DFT results

CeSn$_3$O$_8$ (space group Immm) by HSE -> net magnetization 0.00 μB per atom